DFT results

| Formula | Symmetry | Method | Calculated smallest direct gap [eV] |
|---|---|---|---|
| lutetium niobate | I4_1/amd, No. 141 | PBE | 3.969 |